Simulation summary

Within PBEsol, Hg2Zn3S2Te3 (R3m) (remark: without LO-TO splitting) is found to have a highest optical phonon frequency at Γ of 313 cm^-1.